Computed values

Task: estimate the r2SCAN meta-GGA result for Ba5Zn2(BO3)4F2 (space group C2/c).
Answer: rms displacement of F along the a axis at 298 K 0.136 Å, square root of the b-axis mean-square displacement of F at 298 K 0.111 Å and rms thermal displacement of F atoms parallel to c at 298 K 0.103 Å